Calculated properties

## Nb3CS2 [P-3m1], at 6 GPa
GGA-PBE results
N(E) within ~0.4 eV of E_F: 0.680 states/eV per atom

## LiNbS2 [P-6m2], -0.5% biaxial strain in the (0001) plane
GGA-PBEsol results
N(E) within ~0.4 eV of E_F: 0.326 states/eV per atom
elastic strain energy: 0.548 meV/atom
average in-plane stress (tensile positive): -0.937 GPa

## MnNF [Pmn2_1], +2% uniaxial strain along [001], other dimensions held
GGA-PBEsol results
N(E) within ~0.4 eV of E_F: 0.541 states/eV per atom
spin polarization near the Fermi level: -32.52 %
maximum atom-resolved spin moment: 2.943 μB
elastic strain energy: 0.881 meV/atom
axial stress under uniaxial loading (tensile positive): 1.918 GPa

## Co3PtPd8Ni4 [R3m], at 4 GPa
GGA-PBEsol results
N(E) within ~0.4 eV of E_F: 1.317 states/eV per atom
spin polarization near the Fermi level: -53.26 %
maximum atom-resolved spin moment: 1.982 μB

## HfWTi2O8 [Cmmm]
BLYP results
N(E) within ~0.4 eV of E_F: 0.490 states/eV per atom
spin polarization near the Fermi level: 32.63 %
maximum atom-resolved spin moment: 0.784 μB

## La3FeAl2O9 [P4/mmm]
GGA-PBEsol results
N(E) within ~0.4 eV of E_F: 0.185 states/eV per atom
spin polarization near the Fermi level: -59.83 %

## La2Mg17 [R-3m]
GGA-PBEsol results
N(E) within ~0.4 eV of E_F: 0.481 states/eV per atom
G_Hill: 28.74 GPa
Young's modulus (Voigt–Reuss–Hill average): 69.25 GPa
elastic constant C11: 78.62 GPa
elastic constant C12: 23.13 GPa
elastic constant C13: 16.55 GPa

## VFeNiSi [I-4m2], at 16 GPa
GGA-PBE results
N(E) within ~0.4 eV of E_F: 0.997 states/eV per atom
maximum atom-resolved spin moment: 0.918 μB

## RuCo2NiSi8 [R3m], -4.5% uniaxial strain along [11-20]
r²SCAN results
N(E) within ~0.4 eV of E_F: 0.286 states/eV per atom
elastic strain energy: 12.64 meV/atom
axial stress under uniaxial loading (tensile positive): -6.568 GPa

## Pd7Se2 [P21/c], -3.6% biaxial strain in the (010) plane
r²SCAN results
N(E) within ~0.4 eV of E_F: 0.556 states/eV per atom
elastic strain energy: 18.41 meV/atom
average in-plane stress (tensile positive): -5.106 GPa

## SnSi5Ge5C [Pm], +1% uniaxial strain along [100]
GFN1-xTB (tight binding) results
N(E) within ~0.4 eV of E_F: 0.150 states/eV per atom
elastic strain energy: 0.606 meV/atom
axial stress under uniaxial loading (tensile positive): 0.917 GPa

## TiNbO4 [Pca2_1]
r²SCAN results
remark: doubtful
N(E) within ~0.4 eV of E_F: 0.393 states/eV per atom
spin polarization near the Fermi level: 76.98 %

## LaCeAl2Sn2 [P-6m2]
r²SCAN results
remark: doubtful
N(E) within ~0.4 eV of E_F: 0.577 states/eV per atom
spin polarization near the Fermi level: 44.98 %

## GeCO4 [P4/nbm], on the lattice of SnCO4
LDA results
remark: doubtful
N(E) within ~0.4 eV of E_F: 0.566 states/eV per atom

## Ni7Al2Ge2 [P-6m2], -0.75% biaxial strain in the (0001) plane
GGA-PBEsol results
N(E) within ~0.4 eV of E_F: 0.505 states/eV per atom
elastic strain energy: 1.890 meV/atom
average in-plane stress (tensile positive): -3.412 GPa

## trirutile-type lithium hexafluoromolybdate(IV)
GGA-PBEsol results
remark: doubtful
N(E) within ~0.4 eV of E_F: 0.406 states/eV per atom
spin polarization near the Fermi level: 99.95 %
maximum atom-resolved spin moment: 1.687 μB

## L10 PtNi [P4/mmm]
revTPSS results
N(E) within ~0.4 eV of E_F: 1.667 states/eV per atom

## Ti3Mo5N8 [Pmm2], +3% uniaxial strain along [001], other dimensions held
revPBE results
N(E) within ~0.4 eV of E_F: 0.347 states/eV per atom

## HfTi5N6 [P2/m], -3.6% biaxial strain in the (001) plane
MS2 results
N(E) within ~0.4 eV of E_F: 0.364 states/eV per atom
elastic strain energy: 47.56 meV/atom
average in-plane stress (tensile positive): -21.85 GPa

## Lu2Ru2GeSi [Pmn2_1]
LAK results
N(E) within ~0.4 eV of E_F: 0.606 states/eV per atom

## TaNbN2 [P-6], -0.8% biaxial strain in the (0001) plane
GGA-PBE results
N(E) within ~0.4 eV of E_F: 0.137 states/eV per atom
elastic strain energy: 3.138 meV/atom
average in-plane stress (tensile positive): -5.133 GPa

## Co7Si4 [P-6m2], spins ferromagnetic
GGA-PBE results
remark: doubtful: the average over energy may be far from the value at the Fermi level itself, and can even change the other way
N(E) within ~0.4 eV of E_F: 1.026 states/eV per atom

## Sr3CrN3 [P6_3/m], at 10 GPa
r²SCAN results
N(E) within ~0.4 eV of E_F: 0.247 states/eV per atom

## Ag9InSn2 [P-6m2]
GGA-PBE results
N(E) within ~0.4 eV of E_F: 0.318 states/eV per atom

## Sn2S2SeTe [P3m1], P3m1 order with 10% unlike pairs
PBE+D3(BJ) results
N(E) within ~0.4 eV of E_F: 0.256 states/eV per atom
ΔE relative to the P3m1 ordered structure (40% unlike pairs): -0.202 meV/atom

## LiInTe2 [R-3m]
r²SCAN results
remark: doubtful
N(E) within ~0.4 eV of E_F: 0.145 states/eV per atom

## HfZrTa2S8 [P2/m]
PBE+D3(BJ) results
N(E) within ~0.4 eV of E_F: 0.346 states/eV per atom

## Fe2PCl [P4mm]
r²SCAN results
remark: doubtful
N(E) within ~0.4 eV of E_F: 0.676 states/eV per atom

## MoReS2Te2 [Imm2], -1% biaxial strain in the (010) plane
GGA-PBE results
N(E) within ~0.4 eV of E_F: 0.384 states/eV per atom

## Hf2WVO8 [Cmmm], +1% biaxial strain in the (100) plane
GGA-PBEsol results
N(E) within ~0.4 eV of E_F: 0.497 states/eV per atom
spin polarization near the Fermi level: 59.42 %
maximum atom-resolved spin moment: 1.716 μB
elastic strain energy: 3.694 meV/atom
average in-plane stress (tensile positive): 4.890 GPa

## MoNbTi2O8 [C2/m], -3% biaxial strain in the (010) plane, other dimensions held
GGA-PBEsol results
N(E) within ~0.4 eV of E_F: 0.441 states/eV per atom
spin polarization near the Fermi level: 16.02 %
maximum atom-resolved spin moment: 1.070 μB
elastic strain energy: 36.86 meV/atom
average in-plane stress (tensile positive): -18.85 GPa

## Hf5NbN6 [P-3m1], -0.5% biaxial strain in the (0001) plane
LDA results
N(E) within ~0.4 eV of E_F: 0.302 states/eV per atom
elastic strain energy: 0.828 meV/atom
average in-plane stress (tensile positive): -2.522 GPa